Simulation summary

Y4ZrIr2 (C2/c) | r2SCAN meta-GGA | calculated band gap 0.0 eV
HgGe3Si4As2 (P-3m1) | G0W0 with spin-orbit coupling | calculated band gap 0.9 eV
MgRuAlB6 (Pbam) | r2SCAN meta-GGA | calculated band gap 0.0 eV
cubic Ag2O (Pn-3m) | r²SCAN+U | calculated band gap 0.2 eV; vs measured: band gap = 1.4 eV
tetragonal Be₃GeAs₂Te₂ (P-4m2) | HSE06 hybrid DFT | calculated band gap 1.2 eV
monoclinic In₂Se₃ (Cc) | HSE06 hybrid DFT | calculated band gap 1.4 eV; vs measured: In2Se3 (phase not stated): band gap = 1.3 eV (indirect, bulk)
Zr6NbS8 (Fm-3m) | r2SCAN meta-GGA | calculated band gap 0.0 eV
tetragonal AlZnHgCuTe₄ (I-4) | r²SCAN+rVV10 | calculated band gap 1.0 eV
tetragonal ordered Hf₀.₅Zr₀.₅O₂ (I-4m2) | HSE06 hybrid DFT | calculated band gap 5.7 eV
tetragonal BeCdS₂ (I-42d) | HSE06 hybrid DFT | calculated band gap 3.5 eV
tetragonal B₂AsP (I-42d) | DD-r²SCANH with spin-orbit coupling | calculated band gap 1.9 eV
trigonal SnPrNaSe₃ (P3m1) | HSE06 hybrid DFT (remark: 4f levels left out) | calculated band gap 1.6 eV
MgB2Se4 (I-4) | r²SCAN+rVV10 | calculated band gap 3.0 eV
ZrBr2 (P63/mmc) | HSE06+D3 | calculated band gap 1.0 eV
tetragonal FeB₂O₄ (I-42d) | r²SCAN+U | calculated band gap 3.2 eV
triclinic NaB₇PO₂N₇F₂ (P-1) | HSE06 hybrid DFT | calculated band gap 5.0 eV
K2PtCl6-type TiRb₂Cl₆ | an optimally tuned hybrid with spin-orbit coupling | calculated band gap 5.1 eV
CsSn2As3 (P-4m2) | HSE06 hybrid DFT | calculated band gap 0.0 eV
orthorhombic NiBi₂O₆ (Pbcn) | HSE06 hybrid DFT | calculated band gap 0.3 eV
tetragonal Ru₂Ba₅KH₁₂OF (P4/m) | HSE06 hybrid DFT | calculated band gap 3.5 eV
α-SrCN₂ | DD-r²SCANH with spin-orbit coupling | calculated band gap 6.3 eV
tetragonal GaBe₂LiO₄ (I-42m) | r2SCAN meta-GGA | calculated band gap 5.0 eV
orthorhombic RuTiSi (Pnma) | r2SCAN meta-GGA | calculated band gap 0.0 eV
cubic Rh₂ZnSe₄ (Fd-3m) | r2SCAN meta-GGA | calculated band gap 0.7 eV